Simulation summary

We ran MS2 on GeSiSn (P3m1) and found that its DOS within ~0.4 eV of E_F is 0.043 states/eV per atom. We ran PET-OMAD-S (machine-learned potential) on a neutral Si vacancy (site 4 of 8) in GeSi4 (R3m) (40-atom cell, Ge-rich) and found that its ΔE_f is 3.02 eV. When the (11-20) surface of SnSiGe2 (P3m1) (8.2 Å film, hydrogen-capped) is calculated with GGA-PBE (remark: doubtful: it includes the strain energy of another functional's geometry), the γ (relative to bulk and molecular H2) is 0.294 J m⁻². When the (0001) facet of hexagonal-diamond germanium (10.1 Å film, hydrogen-capped) is calculated with GGA-PBE, the EA is 4.27 eV. When the (311) facet of strontium boride (Pm-3m) (6.3 Å film) is calculated with r2SCAN meta-GGA, the nearest-neighbor distance averaged over all atoms is 1.834 Å, the distance between the top and bottom atomic planes of the slab is 5.517 Å and the shortest interatomic contact is 1.579 Å. We ran HSE06@PBE on an atomically thin sheet of GaInSeTe (P3m1) (3 layers) and found that its calculated energy gap is 0.93 eV. We ran DFT-LDA on the (0001) facet of rhombohedral elemental bismuth (15.5 Å film) (remark: doubtful) and found that its DOS within ~0.2 eV of E_F is 0.116 states/eV per atom. When ordered Hf0.75Ti0.25O2 (Fmm2) is calculated with GGA-PBEsol, the a is 7.069 Å, the b lattice parameter is 7.070 Å, the c is 10.32 Å, the mass density is 9.156 g/cc, the nearest-neighbor distance averaged over all atoms is 1.974 Å and the mean bond length at the Ti site for 4-fold coordination is 1.853 Å. When a neutral Si vacancy (site 7 of 8) in SnSi4 (Cm) (30-atom cell) is calculated with GGA-PBEsol, the calculated HOMO-LUMO gap is 0.000 eV. We ran DFT-LDA on the (110) surface of zinc-blende SiGe (F-43m) (3.9 Å film, hydrogen-capped) and found that its EA is 2.82 eV. When an atomically thin sheet of Br6CdPb2 is calculated with WC, the EA is 3.97 eV. When the (010) facet of NiPtSi2 (Pmc21) (5.9 Å film) is calculated with GGA-PBE, the E_vac − E_F is 4.74 eV.